Simulation summary

We ran r²SCAN on Sr₅PdPt (space group P2₁/m, monoclinic) and found that its minimum strontium–platinum bond distance d_min is 3.02 Å and its minimum strontium–palladium bond distance d_min is 3.08 Å.